Simulation summary

Calculations on AlSc$_{3}$O$_{6}$ (Cm, No. 8) (uniaxially strained by -1.6% along [010]) with PBE yield a unit cell dimension a of 11.48 Å, a cell length b of 3.058 Å, a c lattice constant of 6.771 Å, a crystallographic density D$_{x}$ of 3.739 g/cm³, a mean nearest-neighbor separation of 1.982 Å and a minimum first-shell distance around O of 1.859 Å.
With r2SCAN+D4, we obtain for ZnCd$_{2}$S$_{3}$ (Imm2, No. 44) (pressurized to 6 GPa) an average volume per atom of 21.3 Å^3/atom.
With PBEsol, we obtain for Ni$_{4}$RhMnMg$_{2}$C$_{2}$ (I4/mmm, No. 139) (remark: not the ground state) a magnetic moment per atom of 0.15 Bohr magnetons per atom.
Calculations on Ni5Ge3 (C2/c) (+1% uniaxial strain along [001]) with PBEsol yield a unit cell dimension a of 10.68 Å, a cell length b of 6.642 Å, a c lattice constant of 6.348 Å, a crystallographic density D$_{x}$ of 8.818 g/cm³, a mean nearest-neighbor separation of 2.357 Å and a minimum first-shell distance around Ni of 2.328 Å.
Experiment gives CuO (tenorite, C2/c) a formation enthalpy of -157.3 kJ/mol (298 K). With SevenNet-l3i5 (machine-learned potential), we obtain for rock-salt copper monoxide an E$_{form}$ of -0.42 eV per atom.
Calculations on AgAu2Pt (F-43m) with r2SCAN yield a frequency of the lowest Γ-point optical mode (negative values denote imaginary frequencies) of 84.23 1/cm.
Measurements on MgTe (P63mc) find a band gap of 3.49 eV (β, wurtzite, direct). Calculations on wurtzite MgTe (P63mc) (started as wurtzite) with HSE06@PBE yield a theoretical band-gap energy of 3.14 eV.
With PBEsol, we obtain for Zn$_{2}$HgSeTe$_{2}$ (P3m1, No. 156) (biaxially strained by -1.2% in the (0001) plane) a unit cell dimension a of 4.240 Å, a c lattice constant of 10.68 Å, a crystallographic density D$_{x}$ of 6.645 g/cm³, a mean nearest-neighbor separation of 2.568 Å, a minimum first-shell distance around Te of 2.613 Å and a longest Te–neighbour distance in the first coordination sphere of 2.757 Å.